First-principles data

r2SCAN+rVV10 predicts that a free-standing (100) film of 6 cation layers cut from polar orthorhombic (Pca21) ZrO2 (polar axis c, with 2 HCl taken up on each face per 26 Å² cell) (remark: not checked against measurements; the bare film is only metastable; sensitive to the arrangement of H) has a change in ionisation energy from the bare film (from the bulk band edge, mean of both faces) of 1.05 eV.
HSE06 on r2SCAN+rVV10 geometries predicts that a vacuum-separated Hf$_{0.5}$Zr$_{0.5}$O$_2$ (100) slab containing 6 cation planes and constructed from the nonpolar orthorhombic structure (space group Pbcn) (indexed on a 4.9 × 5.7 × 5.2 Å cell, Hf and Zr in alternate planes, with 1 H2O taken up on each face per 30 Å² cell) (remark: not checked against measurements; the bare film is only metastable; sensitive to the arrangement of H) has a change in ionisation energy from the bare film (from the bulk band edge, mean of both faces) of -0.78 eV.
one-shot HSE06 on r2SCAN+rVV10 orbitals and geometries gives a freestanding (101)-oriented HfO$_2$ thin film 8 cation layers thick, cut from the ferroelectric orthorhombic Pca2_1 phase (polar axis c, with 3 HF taken up on each face per 36 Å² cell) (remark: not checked against measurements; the bare film is only metastable; it may have no barrier to the lower form; sensitive to the arrangement of H; only metastable) a change in ionisation energy from the bare film (from the bulk band edge, mean of both faces) of 0.35 eV.